First-principles data

When LaNi2Si (space group R-3m, rhombohedral) is calculated with PBEsol, the formation energy is -0.69 eV per atom.